DFT results

Calculations on Mn₄Co₃BaO₁₂ in Im3̄, cubic with PBE+U yield a calculated Eg sampled on the k-grid (possibly larger than the full-zone gap, set to 0 when less than 0.1 eV) of 0.00 eV.
Calculations on In₃Cr₂Ti₁₁ in Pmm2, orthorhombic with PBE yield a calculated Eg sampled on the k-grid (possibly larger than the full-zone gap, set to 0 when less than 0.1 eV) of 0.00 eV.